DFT results

2×1-reconstructed, hydrogen-passivated silicon (001) surface under −3.0% epitaxial strain, neutral Sn atom on Si's site, simulation box cross-sectional area: 2.22 nm2
functional: r2SCAN+rVV10
mean length of the Sn atom's bonds to the host (in the sixth atomic layer): 2.50 Å
mean length of the Sn atom's bonds to the host (in the ninth atomic layer): 2.50 Å